DFT results

Formula	Symmetry	Case	Method	Remark	E_vac − EF [eV]
YZn4Ga2	Cmmm	(110) surface, 11.6 Å film	DFT-r2SCAN	-	4.50
CaPdAs2	Cmcm	(001) surface, 9.3 Å film	optB88-vdW	-	4.17
ZrTi3Ge2	I4mm	(100) surface, 5.6 Å film	DFT-r2SCAN	-	3.76
AgNiO₂	-	(001) thin film, approximately 7 Å thick, indexed in the ordered unit cell, with Na on the outermost Ag sites	DFT-HSE06	doubtful: this k-mesh is coarse for a metal	4.25
CaScSe2	R-3m	(10-10) surface, 3.4 Å film	r2SCAN+SOC	-	3.97
(110)-oriented ZrTi₂V₂N₅ surface	I4/mmm, No. 139	8.5 Å thick	r2SCAN+rVV10	-	2.83
(110)-oriented ZrSnTe₄ surface	Imma, No. 74	14.0 Å thick	DFT-HSE06	doubtful: this k-mesh is coarse for a metal	5.58
CoCr₂Te₄	-	(001) thin film, approximately 12 Å thick, indexed in the ordered unit cell, with Se on the outermost Te sites	DFT-PBEsol	-	4.73
(100)-oriented Ti₈In surface	I4/mmm, No. 139	4.4 Å thick	DFT-r2SCAN	-	3.44
(11-20)-oriented ordered W₀.₅Mo₀.₅Ge surface	P-6m2, No. 187	7.9 Å thick	DFT-r2SCAN	doubtful	4.48
Mn4ZnGaC2	P-6m2	(11-20) surface, 4.3 Å film	DFT-HSE06	doubtful	3.98
(110)-oriented Ir₃PtGa₄ surface	P4/mmm, No. 123	6.2 Å thick	DFT-PBEsol	-	4.96
Bi₃S₄	R-3m, No. 166	ultrathin sheet, 1L	HSE06+D3(BJ)	doubtful	4.80
(100)-oriented ZrPd₂Au surface	I4/mmm, No. 139	4.0 Å thick	DFT-PBEsol	-	4.62
(110)-oriented TiTa₂NbC₄ surface	P4/mmm, No. 123	11.0 Å thick	mTASK	-	2.74
(100)-oriented AlSnS₂ surface	I4/mcm, No. 140	11.7 Å thick	DFT (LDA)	doubtful	4.27
IrRh4Al5	P4/mmm	(110) surface, 8.4 Å film	DFT-r2SCAN	-	4.96
RhPt2Ni2Al5	P4/mmm	(110) surface, 8.3 Å film	HSEsol+SOC	-	4.94
Ca2Pt2Cd	Immm	(010) surface, 11.6 Å film	BEEF-vdW	-	3.61
NbS₂	P-6m2, No. 187	ultrathin sheet, N = 2 layers	HSE06+D3(BJ)	-	6.35
(110)-oriented AuCu₂Zn surface	Pmm2, No. 25	8.7 Å thick	DFT-HSE06	-	4.78
MnNi2	I41/amd	(001) surface, 5.4 Å film	DFT-HSE06	doubtful	4.36
(0001)-oriented Sc₂Pd₂Sn surface	R-3m, No. 166	4.9 Å thick	DFT-r2SCAN	-	3.00
HfZrVS₆	R3, No. 146	ultrathin sheet, 1L	rVV10	-	6.08
(001)-oriented TaW₃Mo₈ surface	Immm, No. 71	14.2 Å thick	DFT-r2SCAN	-	3.92
(110)-oriented ZrTaIr₂ surface	P4/mmm, No. 123	6.3 Å thick	HSE12s	-	4.15
(100)-oriented CaAuCuGe₂ surface	I-4m2, No. 119	8.5 Å thick	DFT-r2SCAN	-	4.17
Zr₂CuZn₆	-	(0001) thin film, approximately 11 Å thick, indexed in the ordered unit cell, with Hg on the outermost Zn sites	N12	-	4.17
(100)-oriented Ni₈SnAs₂ surface	P-1, No. 2	12.3 Å thick	DFT-HSE06	-	4.83
Hf4ZrC5	I4/m	(110) surface, 5.2 Å film	DFT-PBEsol	-	3.73
MnFe2Ni3	P4/nmm	(100) surface, 5.2 Å film	DFT (LDA)	-	4.66
(10-10)-oriented Y₃IrNi₂Al₃ surface	P-62m, No. 189	18.1 Å thick	DFT (LDA)	-	3.26